We ran r2SCAN+rVV10 on helvite (Be$_{3}$Mn$_{4}$Si$_{3}$O$_{12}$S) and found that its elastic stiffness coefficient c$_{33}$ is 171 GPa, its elastic stiffness coefficient c$_{44}$ is 53.7 GPa and its elastic stiffness coefficient c$_{66}$ is 53.7 GPa. When perovskite EuMnO$_{3}$ is calculated with PBE0, the magnetic moment per atom is 0.40 μB/atom.